formula  symmetry  method  remark  E<sub>form</sub> [eV atom⁻¹]
BiSbTe3  C2/m  PBE+D3(BJ)  -  -0.1
ordered NiGe<sub>0.5</sub>Si<sub>0.5</sub>  #11  SevenNet-0 (machine-learned potential)  -  -0.4
KBaI<sub>3</sub>  #127  PET-OMat-S+D3(BJ) (machine-learned potential)  -  -1.8
Ba2LaTaO6  C2/m  MACE-MPA-0+D3(BJ) (machine-learned potential)  -  -3.3
LuSc<sub>6</sub>AlN<sub>8</sub>  #25  DFT-PBE  -  -1.8
Ti<sub>2</sub>HfCN<sub>2</sub>  #139  DFT-PBE  doubtful: it includes the strain energy of another functional's geometry  -1.4
Au5Cu3Sn8  C2/m  DFT (r2SCAN)  -  -0.1
ZrPtS<sub>2</sub>Se<sub>2</sub>  #10  rev-vdW-DF2  doubtful: it includes the strain energy of another functional's geometry  -0.9